Simulation summary

With transition-state theory with Eckart tunneling on ωB97M-V//ωB97X-D3(BJ), we obtain for the isolated-molecule (gas-phase) reaction Sc(N(CH3)2)3 + N2H4 → Sc(N(CH3)2)2(NH2NH) + HN(CH3)2 (remark: this method missed its lab check on rates; in ωB97M-V at 300 °C it's limited by collisions, so only an upper bound; overstated, as the saddle lies below the reactants) a log10 of the fraction of collisions leading to reaction at 100 °C (high-pressure limit) of 0.0, a log10 of the fraction of collisions leading to reaction at 200 °C (high-pressure limit) of 0.0, a log10 of the fraction of collisions leading to reaction at 300 °C (high-pressure limit) of 0.0 and a log10 of the fraction of collisions leading to reaction at 400 °C (high-pressure limit) of -0.2.
Calculations on an O atom (bonded to 2 Ga and 1 Zn; 3.71 Å from the defect) at interstitial H (charge -1; as H on metal; nearest metals Zn at 1.6 Å, In at 1.9 Å, Zn at 2.5 Å, Ga at 3.5 Å and Ga at 3.5 Å) in glassy InGaZnO4 with HSE06 on r2SCAN geometries (remark: such values missed their lab check; a learned potential made the glass; usually not the lowest form at this charge) yield a ¹⁷O quadrupolar coupling constant C_Q of -4.62 MHz.
Calculations on a suspended (111)-oriented film, 1.13 nm in thickness, of Pt (platinum) (No. 225) (slab of 5 atomic layers, ordered H adlayer (7.5 atoms/nm²) on the top surface) with PBEsol + non-self-consistent spin-orbit coupling yield a density of states at the Fermi energy per conductor atom of 1.90 states/(eV atom).
Calculations on the complex formed by substitutional Ga on the Al site and substitutional Hf on the Al site in alpha-alumina (minimum-energy configuration at every charge state) with HSE (remark: not checked against measurements) yield a change in charged-state formation energy at EF = VBM, q = +1, hydrostatic ΔV/V = -1.5% of 324 meV, a change in charged-state formation energy at EF = VBM, q = +1, hydrostatic ΔV/V = +1.5% of -313 meV, a ΔE_form (-2% biaxial strain, (001) plane, q = +1, EF at VBM) of 828 meV, a ΔE_form (+2% biaxial strain, (001) plane, q = +1, EF at VBM) of -556 meV, a strain-induced shift in formation energy for charge state q = +1 with EF at the valence band maximum, uniaxial stress along [100], ε = -1% of 142 meV and a strain-induced shift in formation energy for charge state q = +1 with EF at the valence band maximum, uniaxial stress along [100], ε = +1% of -101 meV.
Calculations on aniline adsorbed on GaAs(110), with one OH on each top Ga and one H on each top As (intact molecule, surface coverage 0.74 nm^-2) with r2SCAN+rVV10 (remark: not checked against measurements; the clean slab may have lower forms; a bond of the surface opens) yield an E_ads (negative for stable adsorption) of -0.80 eV.
Calculations on the N2 interstitial in amorphous In-Zn oxide with a cation ratio of In:Zn = 5:1 (averaged over void-adjacent sites) with HSE06 (relaxed in HSE06) + transition-state theory with r2SCAN prefactors (remark: a learned potential made the glass; not checked against measurements; a lower hop is often missed; one hop doesn't show how mobile it is) yield a log10(Γ/s⁻¹) for N2 site-to-site hopping via the lowest barrier, q = 0, T = 100 °C of -11.6, a log10(Γ/s⁻¹) for N2 site-to-site hopping via the lowest barrier, q = 0, T = 250 °C of -4.7 and a log10(Γ/s⁻¹) for N2 site-to-site hopping via the lowest barrier, q = 0, T = 400 °C of -0.9.
With r²SCAN, we obtain for a free-standing 1.3 nm diameter [111] nanowire of RhSi (P213) (84 atoms per repeat, as Rh42Si42, 300 K, current along the wire) (remark: not checked against measurements; partly reconstructed from the ideal cut) a ballistic conductance of 2.01 G₀, a ballistic conductance per unit cross-sectional area of 0.117 ×10¹⁵ S/m², a specific ballistic conductance (G/A) divided by its bulk value of 1.17 and a conductivity relative to bulk at the same constant relaxation time of 0.381.
With ωB97M-V/SMD//B3LYP-D4, we obtain for NH2O⁻-induced splitting of Si(GeH3)3-GeH3 (SiGe model cluster) at its Si–Ge bond under aqueous conditions (1 M etchant, 3 more waters treated explicitly, associative channel) (remark: this method missed its lab check) a ΔE_elec of the reactant complex vs. separated reactants of -31.1 kJ mol⁻¹, a relative electronic energy of TS1 (Si–O bond forming, separated reactants = 0) of -24.5 kJ mol⁻¹, an Eel(INT1, adduct) − Eel(separated reactants) of -49.9 kJ mol⁻¹, a ΔE_elec of INT2 (bond broken, new group on the center) vs. separated reactants of -22.8 kJ mol⁻¹, an electronic energy of the hydrogen-transfer transition state (TS3) referenced to the infinitely separated reactants of 28.5 kJ mol⁻¹ and an Eel(product complex) − Eel(separated reactants) of -93.2 kJ mol⁻¹.
With r2SCAN+rVV10, we obtain for a 6-atom Co cluster on β-Si3N4(10-10) with 4.5 NH2 and 4.5 NH per nm² (most stable flat-lying geometry) (remark: may include a change of the surface itself; the flat form isn't level) a closest Co···Co contact within the cluster of 2.18 Å, a min. distance to a surface nitrogen atom of 2.02 Å, a net atomic charge summed over the cluster, Bader method of -0.03 e, a net Hirshfeld spin moment of the cluster of 12.0 μB and an adhesion energy of the cluster to the support, without cluster relaxation energy (positive = attractive) of 4.08 eV.
Calculations on gaseous InClI2 (name: chlorodiiodoindium) with binary-encounter-Bethe (BEB) theory on G0W0 levels//ωB97X-D3(BJ) (remark: not checked against measurements) yield an electron-impact total ionization cross section (TICS) at 12 eV of 1.33 Å², an electron-impact total ionization cross section (TICS) at 15 eV of 4.66 Å², an electron-impact total ionization cross section (TICS) at 20 eV of 9.16 Å², an electron-impact total ionization cross section (TICS) at 30 eV of 14.3 Å², an electron-impact total ionization cross section (TICS) at 50 eV of 17.6 Å² and an electron-impact total ionization cross section (TICS) at 70 eV of 17.7 Å².
Calculations on the step along [0-11] (that of faces tilted towards (100)) on the (211) surface of W (Im-3m) (unreconstructed, one layer high, from the vicinal (411) surface with terraces 4.6 Å wide) with GGA-PBEsol (remark: the same calculation in r2SCAN+rVV10 missed its lab check; depends on the convention for the terraces' area, here their perpendicular projection) yield a step formation energy E_step per unit cell along the step of 592 meV and a step formation energy β per unit length of 132.7 meV/Å.
Calculations on Ar migration by the interstitial mechanism in Ti2AlC (P63/mmc) (on the way Ar takes a site of Al and pushes that atom out) with RPBE on rescaled r2SCAN geometries (remark: not checked against measurements; one hop wasn't confirmed by a DFT saddle, so a barrier may be higher; a lower path may have been missed) yield a diffusion barrier in the (001) plane without zero-point correction of 0.50 eV and a migration energy Em within the (001) plane including r2SCAN ZPE of 0.47 eV.
With r2SCAN on r2SCAN+rVV10 geometries, we obtain for a C atom (bonded to 3 H and Si) of intact adsorbed SiMeCl3 on pristine TiN (100) facet (coverage = 0.86/nm2) (remark: at best metastable, as a reacted form is lower) an atoms-in-molecules (AIM) charge on C in the ground state of -0.81 e, a Bader charge of C with the core hole (hole charge included) of -1.44 e and a Bader electrons gained by the adsorbate upon core-hole creation (overestimates the charge transfer) of 0.49.
With RPBE at r2SCAN's lattice, we obtain for the complex formed by substitutional Al on the La site and substitutional Hf on the La site in hexagonal lanthanum oxide (charge +1, C1 but nearly Cs symmetry, local vibrational mode: the 3rd highest of 5) (remark: its lab check passed, but had no case like this) a harmonic vibrational frequency of 618 cm-1.
Calculations on an N atom (bonded to 2 C and Ta; one of 5 alike) of intact adsorbed Ta(NMe2)5 on hydroxylated monoclinic ZrO2(-111) surface (4.5 bridging OH/nm²) (coverage = 0.75/nm2) with PBEsol ΔSCF on r2SCAN+rVV10 geometries (remark: not checked against measurements; at best metastable, as a reacted form is lower; a bond of the surface opens) yield a core-level N 1s binding-energy shift relative to N bonded to 2 C and Ta in gaseous Ta(NMe2)5, a mean over 5 such atoms of -1.20 eV.
With transition-state theory with Eckart tunneling on r2SCAN-D4//ωB97X-D3(BJ), we obtain for the gas-phase reaction MoH2Cp2 + SiCl(OSiH3)3 → MoHCp2Cl + SiH(OSiH3)3 (second reactant: a molecular model of a chloride; surface modeled: silica) (remark: not checked against measurements; another path may be far faster) a log10(k∞/cm³ molecule⁻¹ s⁻¹) at 100 °C of -36.9, a log10(k∞/cm³ molecule⁻¹ s⁻¹) at 200 °C of -32.6, a log10(k∞/cm³ molecule⁻¹ s⁻¹) at 300 °C of -29.8 and a log10(k∞/cm³ molecule⁻¹ s⁻¹) at 400 °C of -27.8.